1. Sn$_2$Sc (space group I4$_1$/amd), Hf substituting for Sc (HfSc), x_Hf = 25%: rSCAN density of states within about 0.4 eV of the Fermi level 0.411 states/eV per atom
2. Tl$_9$ScYLa (space group P3m1): DFT-PBEsol density of states within about 0.4 eV of the Fermi level 0.537 states/eV per atom, energy of mixing from La2ScTl9 and Y2ScTl9 in the P-3m1 structure 0.031 meV/atom
3. RhAsI, 2D form: DFT-PBE (remark: doubtful) density of states within about 0.4 eV of the Fermi level 0.593 states/eV per atom
4. TaTiC$_2$ (space group Pmm2), neutral Ta vacancy (VTa), supercell of 32 atoms: DFT-PBE (remark: doubtful) density of states within about 0.4 eV of the Fermi level 0.488 states/eV per atom